{"formula": "ordered Sc0.5In0.5N", "sg": "No. 26", "xc": "r2SCAN", "length of lattice vector a [Å]": 3.549, "length of lattice vector b [Å]": 6.115, "cell length c [Å]": 5.504}
{"formula": "Pt2Cu3", "sg": "P42/m", "xc": "r2SCAN", "length of lattice vector a [Å]": 5.840, "cell length c [Å]": 3.840}
{"formula": "InBiS2 (indium bismuth sulfide)", "sg": "No. 11", "xc": "r2SCAN", "length of lattice vector a [Å]": 6.541, "length of lattice vector b [Å]": 3.764, "cell length c [Å]": 8.719, "density [g/cm^3]": 6.200, "mean distance to the closest neighbouring atom [Å]": 2.651, "conventional unit cell angle β [degrees]": 104.5}
{"formula": "S2Se2SnZr", "sg": "No. 9", "case": "point defect Al_Sn, sublattice concentration 1/4", "xc": "r2SCAN", "length of lattice vector a [Å]": 10.52, "length of lattice vector b [Å]": 10.77, "cell length c [Å]": 7.400, "mean dopant–neighbour distance over the 6 closest atoms [Å]": 2.527, "relative change in volume per atom [%]": -2.808}